DFT results

Q: What does r2SCAN+rVV10 give for a surface Co atom (bonded to 4 Si, and to N of the adsorbate; 0.7 Å above the adsorbate-free surface's top heavy atom) beside reacted N2O (split into N2 (on Co) and O (on Si)) on CoSi2(111) (bare, Si-Co-Si termination) (adsorbed at an areal density of 0.91/nm²) (remark: other products may be lower)?
A: The smallest bonded Co–Si distance is 2.26 angstrom, the longest Co–Si bond length is 2.33 angstrom and the Co(surface)-N(adsorbate) bond distance is 1.80 angstrom.